First-principles data

cubic BN in #216, Cu atom occupying a B lattice site, charge 0, spin 1, about C2v symmetry, nucleus: N with 4 B at 1.55 to 1.57 Å, 3.98 Å from the atom with the most spin, mean of 2 alike by DD-PBE0 on HSE06 geometries -> ¹⁴N isotropic hyperfine coupling constant 2.48 MHz, ¹⁴N anisotropic hyperfine constant b (A∥ = a + 2b) 0.86 MHz, ¹⁴N quadrupole coupling constant e²qQ/h -0.13 MHz, N↑ − N↓ in the atom's Voronoi cell 0.025 electrons
gas-phase dissociative electron attachment e⁻ + Mn(iPr-amd)2 → Mn(iPr-amd) + iPr-amd⁻, iPr-amd: N,N'-diisopropylacetamidinato by r2SCAN-D4//ωB97X-D3(BJ) (remark: not checked against measurements) -> thermodynamic energy threshold E_thr at 0 K 2.08 eV